SCAN gives a sheet of MnBi$_2$Te$_4$ (manganese bismuth telluride) an electron affinity (EA) of 4.06 eV. PBE+D3(BJ) gives a sheet of ordered In$_{0.5}$Ga$_{0.5}$S (remark: doubtful) an electron affinity (EA) of 4.41 eV. HSE06@PBE predicts that a sheet of gallium(II) sulfide has an electron affinity (EA) of 3.25 eV. PBE0@PBE predicts that a sheet of ordered GaTe$_{0.25}$Se$_{0.25}$S$_{0.5}$ (+2% in-plane biaxial strain) (remark: doubtful) has an electron affinity (EA) of 3.87 eV. LDA gives a sheet of InGa$_5$Te$_6$ (indium gallium telluride) (+1.2% in-plane biaxial strain) an electron affinity (EA) of 3.73 eV. r²SCAN predicts that a sheet of GaTe (+2% biaxial strain in its plane) has an electron affinity (EA) of 3.80 eV. HSE06 gives a sheet of molybdenum ditelluride an electron affinity (EA) of 3.64 eV. SCAN gives a sheet of BrGe$_2$P (uniaxial strain ε$_{xx}$ = +2.4%, x ∥ shortest lattice vector) an electron affinity (EA) of 4.67 eV.